First-principles data

Sr2ZnGa7 (P-4m2); r2SCAN; Drude plasma frequency 4.68 eV; square root of the mean-square Fermi velocity 8.45 ×10⁵ m/s; ρ_0λ product 20.4 ×10⁻¹⁶ Ω m²; smallest principal plasma frequency 2.54 eV; maximum plasma frequency 5.44 eV; product of bulk resistivity and mean free path (ρ_0λ) along the optimal axis 15.7 ×10⁻¹⁶ Ω m²
SrNi3Ge2 (P63/mmc); r2SCAN; Drude plasma frequency 4.75 eV; square root of the mean-square Fermi velocity 5.75 ×10⁵ m/s; ρ_0λ product 13.6 ×10⁻¹⁶ Ω m²; smallest principal plasma frequency 1.09 eV; maximum plasma frequency 5.77 eV; product of bulk resistivity and mean free path (ρ_0λ) along the optimal axis 9.39 ×10⁻¹⁶ Ω m²